r2SCAN on HSE06 geometries run on HfO2 (Pca21), Si on Hf's site next to a vacancy of O, charge +1, spin 1/2, on the O site with 4 Hf at a mean 2.18 Å, about C1 symmetry, nucleus: Hf with 7 O at 2.06 to 2.24 Å, 3.77 Å from the atom with the most spin (remark: hardly checked against measurements for such a metal; the electron may be partly the host's own; the orbital term is left out, and may be large; the isotropic part lacks core polarization) finished: isotropic hyperfine coupling constant of ¹⁷⁷Hf = 13.2 MHz, ¹⁷⁷Hf dipolar HFC A_dip (A∥ = A_iso + 2A_dip) = 0.52 MHz